a-InGaZnO4 (low density, 5.24 g/cc), O atom (bonded to 2 Ga and 1 Zn; 3.61 Å from the defect) at an O vacancy (charge 0; the missing O was bonded to 1 In and 2 Zn; nearest metals In at 1.7 Å, Zn at 1.7 Å, Zn at 2.9 Å, Ga at 3.1 Å and Ga at 3.3 Å) by LAK on r2SCAN geometries (remark: such values missed their lab check; a learned potential made the glass) -> electric quadrupole coupling constant C_Q of the O-17 nucleus 4.99 MHz